Computed values

crystal & space group & system & theory & remark & ⁷³Ge isotropic HF parameter a [MHz] & anisotropic ⁷³Ge hyperfine coupling constant b (A∥ = a + 2b) [MHz] \\
\hline
rutile GeO2 & P42/mnm & Co on Ge's site, charge -2, spin 3/2, about D2h symmetry, nucleus: Ge with 6 O at 1.81 to 1.93 Å, 2.84 Å from the atom with the most spin, mean of 2 alike & hybrid DFT (HSE06) & the isotropic part lacks core polarization & 2.25 & -0.10 \\
alpha-aluminium oxide & R-3c & Ge_Al–F_O center, charge +1, spin 1/2, about C1 symmetry, nucleus: Ge with 5 O at 1.88 to 2.13 Å, part of the defect and with the most spin & DD-PBE0 on HSE06 geometries & this charge is never the stable one; the isotropic part lacks core polarization & -1284 & -12.9 \\
α-germanium & - & N_Ge–Ga_Ge center, at the measured lattice, charge -1, spin 1/2, about C3v symmetry, nucleus: Ge with 4 Ge at 2.44 to 2.50 Å, 2.5 Å from the atom with the most spin, mean of 6 alike & DD-PBE0 on HSE06 geometries & the cell is far too small for this state; sensitive to the k-mesh; rough, as it's sensitive to the k-mesh; the isotropic part lacks core polarization & -12.8 & -0.57 \\
monoclinic gallia & - & N_O–Ge_Ga center, charge +1, spin 1/2, on the Ga site with 4 O at a mean 1.84 Å and the O site with 3 Ga at a mean 1.87 Å, about C1 symmetry, nucleus: Ge with 3 O at 1.76 to 1.77 Å and 1 N at 1.83 Å, part of the defect, 1.83 Å from the atom with the most spin & DD-PBE0 on HSE06 geometries & the isotropic part lacks core polarization & 20.8 & 0.54 \\
zinc blende SiGe & F-43m & Se_Si, an ordered alloy, charge +1, spin 1/2, about Td symmetry, nucleus: Ge with 4 Si at 2.40 Å, 3.78 Å from the atom with the most spin, mean of 12 alike & r2SCAN on HSE06 geometries & the isotropic part lacks core polarization & -6.78 & -0.31 \\